| crystal | space group | functional | calculated bandgap energy [eV] |
|---|---|---|---|
| AgC$_2$S$_2$O$_6$F$_6$ (silver(II) triflate) | P$\bar{1}$, no. 2 | HSE06+D3(BJ) | 0.00 |